HSE06 on r2SCAN+rVV10 geometries predicts that 2H-MoS₂ (P63/mmc) containing 2.3×10²¹ cm⁻³ substitutional Nb_Mo defects (12.5% of Mo sites) (ordered uncharged dopants in a bulk layered crystal, r2SCAN+rVV10-optimized lattice of the undoped material, spin-orbit effects ignored) (remark: not checked against measurements) has a VBM shift upon doping, with host-core alignment of 0.324 eV, a spectral weight retained by the valence band edge of 92 %, a Nb character of the VBM of 9.6 %, a CBM shift upon doping, with host-core alignment of 0.109 eV, a Bloch spectral weight of the CB edge of 93 % and a CBM weight on Nb of 1.7 %.
DFT (r2SCAN) predicts that the 12 non-hydroxyl O atoms (those within 4 Å of the defect) at interstitial H (charge +1; as a hydroxyl; nearest metals In at 2.5 Å, In at 2.7 Å, In at 2.7 Å, In at 2.9 Å and Ga at 2.9 Å) in amorphous oxide with a metal composition of In:Ga:Zn = 3:2:1 (remark: not checked against measurements; a learned potential made the glass; without the cell's charged background, about 0.2 eV higher per unit of positive charge) has an average defect-induced change in the initial-state O 1s binding energy of the same atoms of 0.11 eV.
PBE0-D3(BJ)//ωB97X-D3(BJ) gives the gas-phase oxidative addition MoCp2 + SiH2Cl2 → MoH(SiHCl2)Cp2 (remark: the same calculation in ωB97M-V missed its lab check on activation energies; spin-contaminated) a singlet TS enthalpy relative to isolated reactants (T = 298 K) of 12.7 kJ/mol.
DFT (PBEsol) gives the Ca vacancy on Al-terminated I4/mmm Al4Ca(112) (ideal cut, lowest-energy termination) (remark: not checked against measurements) an E_f^eff at 300 °C (relative to stoichiometric bulk) of 0.84 eV.
DFT (PBEsol) predicts that C (space group No. 227) (relaxed [100] tensile loading at a fixed hydrostatic pressure of 4 GPa, with the pressurized crystal as the stress and strain reference) (remark: past the first instability in r2SCAN) has a σ_true at 32.5% tensile strain of 216.4 GPa, a σ_true at 35% tensile strain of 220.7 GPa, a σ_true at 37.5% tensile strain of 222.7 GPa, a σ_true at 40% tensile strain of 221.2 GPa, a σ_true at 42.5% tensile strain of 218.9 GPa and a σ_true at 45% tensile strain of 214.9 GPa.
ωB97M(2)//PBE0-D3(BJ) gives the gas-phase reaction Al(CH3)3 → Al(CH3)2 + CH3 (remark: not checked against measurements) a ΔH_r(T = 298 K) of 351.8 kJ/mol.
HISS predicts that the N–vacancy complex (N_{O}–V_{O}) in InGaZnO₄ (space group No. 10) (no cation disorder, O site with first shell of 2 Ga + 2 Zn at mean distance 1.99 Å and O site with first shell of 2 Ga + 2 Zn at mean distance 2.03 Å, net spin moment 1 μB in charge state 0 and 0 μB in charge state -1) (remark: one charge is never the lowest (negative U); such values missed their lab check) has a vertical photoionisation energy for electron release from charge state -1 of 1.87 eV and a vertical optical emission energy, defect to valence band, charge -1 before capture of 2.18 eV.
RPBE//r2SCAN+rVV10 predicts that the reaction Zn* + 2 F* + 2 SiBr4(g) → Zn vacancy + ZnBr2(g) + 2 SiFBr3(g) at a top Zn atom (originally bonded to 4 F and 1 O) on fluorine-passivated wurtzite ZnO(101̄0) with 11.9 fluorine atoms per nm² (in-plane supercell area: 1.34 nm2) (remark: r2SCAN+rVV10 missed its lab check on which materials etch; the surface is metastable, as it has a lower form) has an energy of the overall reaction per atom removed of -1.06 eV.